1. In3GaAsSb3 (R3m), (11-20) surface, 4.5 Å film: r2SCAN+D3(BJ) (remark: doubtful: it includes the strain energy of another functional's geometry) surface energy 0.5 J/m2
2. La8Sn5Te (I-4): DFT (r2SCAN) near-Fermi-level density of states (DOS, window half-width ≈ 0.4 eV) 0.755 states/eV per atom